First-principles data

GW (G₀W₀@PBE) run on 2H-tungsten diselenide (remark: doubtful) finished: calculated band-gap energy = 2.0 eV; vs experiment: band gap = 1.2 eV (n-type)
PBEsol run on MnCoNi₂ (space group F-43m) finished: density = 8.775 g/cm³, average nearest-neighbour interatomic distance = 2.422 Å, lattice constant a = 5.594 Å, ⟨dNN⟩ (Mn site, 8-fold coordination) = 2.422 Å
HSE06@PBE run on 4H-silicon carbide (space group P6₃mc), -1.5% (0001) biaxial strain finished: calculated smallest valence-to-conduction band gap at the same k-point = 4.366 eV; vs experiment: unstrained SiC (3C, F-43m): smallest direct gap = 5.8 eV (X5v-X1c critical point transition, assigned with band calculation, reflectivity)
LDA run on ordered Hf₀.₂₅Ti₀.₇₅Si₂ (space group C222), -1% (001) biaxial strain finished: lattice constant a = 8.153 Å, b lattice parameter = 8.457 Å, c-axis length = 4.819 Å, density = 5.464 g/cm³, average nearest-neighbour interatomic distance = 2.505 Å, minimum distance from Si to its nearest neighbors = 2.481 Å